Simulation summary

Crystal	Space group	System	Functional	Calculated minimum direct band gap [eV]
MgZnS2	P-4m2, No. 115	+0.75% biaxial strain parallel to (001)	evGW0@PBEsol	4.182
La3Y2ScO9	P3m1, No. 156	-	M11	10.27